First-principles data

Calculations on a peroxide defect formed by hole self-trapping (charge state +2) in a-InGaZnO₄ (on atoms within a few Å of an O site at the VBM, initial O–Zn bond lengths 1.89, 1.98, 2.00 and 2.00 Å) with HSE06 (remark: a learned potential made the glass; not checked against measurements, and a related check on crystals missed; one site in one model) yield a transition level below conduction band (+2/0) of 1.56 eV and a transition level above valence band (+2/0) of 0.84 eV.

Calculations on a titanium atom occupying a hafnium lattice site in hafnon (hafnium orthosilicate) (minimum-energy configuration at every charge state) with DD-r²SCAN (remark: not checked against measurements) yield a relaxation volume (charge -1, Fermi level at the valence band top) of -0.7 Å³ and a relaxation volume (charge -1, Fermi level at the conduction band bottom) of -4.6 Å³.

With HSE06, we obtain for model 2 of the a-SiO₂/a-InGaZnO₄ interface with a nearby oxygen vacancy (distance to interface 1 = 3.2 Å, in a-InGaZnO₄, nearest neighbors 2 × Ga, 1 × Zn) (remark: one site in one model; a metastable level; the glass itself may hold the carrier; not converged with the cell's size; this method missed its lab check; includes rebonding) a vertical level above valence band of amorphous InGaZnO4 (charge +1 to 0) of 3.26 eV, a relaxation energy after the vertical transition (charge +1 to 0) of 1.27 eV, a vertical level above valence band of amorphous InGaZnO4 (charge 0 to +1) of 0.65 eV, a relaxation energy after the vertical transition (charge 0 to +1) of 1.34 eV and a mass-weighted displacement ΔQ between the charge states (+1/0) of 13.0 amu^½ Å.

Calculations on the gas-phase dissociative ionization e⁻ + Te(SiMe3)Cl → TeCl⁺ + SiMe3 + 2 e⁻ with B2GP-PLYP-D3(BJ)//ωB97X-D3(BJ) (remark: not checked against measurements) yield a thermochemical threshold energy at 0 K of 11.70 eV.

Calculations on an extra Sb atom in amorphous SiO2 (charge +2, Fermi level at mid-gap, mean over cells' lowest sites) with PBEsol on r²SCAN geometries (remark: not checked against measurements; a learned potential made the glass) yield a solution energy (against bulk Sb) of 4.71 eV and a solution energy (against a free Sb atom) of 1.61 eV.

Calculations on the reaction O-H* + Hf(NMe2)4 → O-Hf(NMe2)3* + HNMe2 (Hf(NMe2)4 = tetrakis(dimethylamido)hafnium) at a full inhibitor layer of bis(dimethylamino)dimethylsilane (bound by SiMe2(NMe2)2 + H* → SiC4H12N* + C2H7N; 2.0 per nm²), less one molecule per cell, on β-Si3N4(0001) with 6.0 OH and 6.0 NH per nm² (1.50 nm² cell, gas at 10 Pa) with transition-state theory on r²SCAN+rVV10 (remark: not checked against measurements; an unconfirmed saddle; the separated products may be too high; the slab has a lower form; with estimated vibrations) yield a log10 of the net rate per site in s⁻¹, ignoring competing reactions (150 °C) of 4.1, a log10 of the net rate per site in s⁻¹, ignoring competing reactions (250 °C) of 4.1 and a log10 of the net rate per site in s⁻¹, ignoring competing reactions (350 °C) of 4.0.

Calculations on a Hf atom (bonded to 7 O at 2.01 to 2.24 Å; 3.0 Å into the amorphous HfO2 from the interface) in a stack of HfO₂/GaAs(110) with HSE06 (remark: one small model of the interface) yield an intrinsic-atomic-orbital (IAO) charge of Hf (ground state) of 1.54 e.

With r²SCAN+rVV10, we obtain for one Ru atom adsorbed on the Rh(111) slab with an applied equibiaxial tensile strain of 1.5% (remark: not checked against measurements; functionals disagree on its spin; the slab's magnetism may be an artefact) a hopping diffusion barrier in the easiest direction of 0.170 eV.

With r2SCAN, we obtain for an Ir atom inserted into amorphous Ti₄₇N₃₃O₂₀ (initially placed in the largest voids and relaxed, averaged over sites) (remark: a learned potential made the glass) a Bader charge of Ir (at the easiest hop's saddle) of -0.87 e, a Bader volume of Ir (at the easiest hop's saddle) of 23.8 Å³, a magnetic moment of Ir (at the easiest hop's saddle) of 0.0 μB and a distance from Ir to its nearest atom (at the easiest hop's saddle) of 2.15 Å.

With ωB97X-D3(BJ), we obtain for TS(MoOCl₃ + Si₂H₆ → MoO(SiH₃)Cl₂ + SiH₃Cl, gas-phase silylation) (reaction path with 2S+1 = 2) a magnitude of the imaginary frequency of 205 cm-1, a Mo-Si distance (additional bond between the two reactants) of 2.90 Å, a Mo-Si Mayer bond order (additional bond between the two reactants) of 0.30, a total Hirshfeld charge on the first reactant's atoms of -0.12 e and a net spin population on the first reactant's atoms of 0.98.

With r²SCAN ΔSCF on r²SCAN+rVV10 geometries, we obtain for a surface Ni atom (bonded to 4 Si, and to C of the adsorbate; 0.2 Å above the adsorbate-free surface's top heavy atom) beside intact adsorbed Mo(CO)6 on bare NiSi(010), in the setting Pnma, whose b is the shortest axis (coverage 0.89 per nm²) (remark: its lab check passed, but had no case like this; the thin slab distorts; the surface is metastable, as it has a lower form; its calibration, in a metal, may not carry over; at best metastable, as a reacted form is lower; a bond of the surface opens) a core-level Ni 2p3/2 binding energy (from the Fermi level, calibrated to one measured line) of 853.70 eV.

Calculations on a Ga atom (neighbours O at 1.83, 1.88 and 1.88 Å; H at 1.58 Å; nearest metal Zn at 2.89 Å; 1.58 Å from the defect) at an O vacancy holding one H (charge +1; as H on metal; the missing O was bonded to 1 In, 2 Ga and 1 Zn; nearest metals Ga at 1.8 Å, Zn at 2.0 Å, Ga at 2.3 Å, In at 2.6 Å and In at 3.3 Å) in amorphous In-Ga-Zn oxide (In:Ga:Zn = 2:1:3) with LAK on r²SCAN geometries (remark: such values missed their lab check; a learned potential made the glass) yield a quadrupole coupling C_Q of ⁷¹Ga of -13.8 MHz and a field-gradient asymmetry η of 0.57.

Calculations on the reaction of adsorbed SiF with adsorbed H to form adsorbed HF and adsorbed Si on Si-terminated IrSi(011) (indexed with b < a < c) with harmonic transition-state theory on rev-vdW-DF2 (remark: this method missed its lab check on barriers) yield a log10 of the forward rate constant in s⁻¹ (200 °C, per site at unit coverages) of -5.2, a log10 of the forward rate constant in s⁻¹ (300 °C, per site at unit coverages) of -2.1, a log10 of the forward rate constant in s⁻¹ (400 °C, per site at unit coverages) of 0.1 and a log10 of the backward rate constant in s⁻¹ (300 °C, per site at unit coverages) of 9.7.

Calculations on the polar dissociation of an isolated ZnHI molecule to ZnH⁺ and I⁻ by electron impact with PBE0-D3(BJ)//ωB97X-D3(BJ) (remark: not checked against measurements) yield a thermochemical threshold energy at 0 K of 8.36 eV.

With r²SCAN+rVV10, we obtain for the reaction Cl* + H* → HCl(g) (recombinative desorption; both atoms leave one Ge atom) with both atoms from the first of two neighbouring top atoms that aren't dimerised (GeH-Cl and SnH-H) on Ge(001)-(2×1):H surface, apart from the reacting sites (slab model with a 2.56 nm² lateral cell) a H-Cl distance at the transition state (a bond that the reaction forms) of 1.57 Å, a Ge-H distance at the transition state (a bond that the reaction breaks) of 1.71 Å, a Ge-Cl distance at the transition state (a bond that the reaction breaks) of 2.66 Å and a lower bound on the transition state's imaginary frequency of 686 cm-1.

Calculations on the reaction C2F3O2* + H* → CF3COOH at a full inhibitor layer of CF3COOH (bound by CF3COOH + OH* → C2O2F3* + H2O; 3.4 per nm²) on amorphous SiO2 with 4.1 OH per nm² (1.45 nm² cell) with transition-state theory on rev-vdW-DF2//r²SCAN+rVV10 (remark: r2SCAN+rVV10 missed its lab check on layers' densities and losses; a lower path may exist; one patch of a glass that a learned potential made; the products lie above the transition state; the slab has a lower form) yield a Arrhenius activation energy of the forward reaction (250 °C) of 0.41 eV and a log10 of the rate constant of the forward reaction in s⁻¹ (250 °C) of 8.3.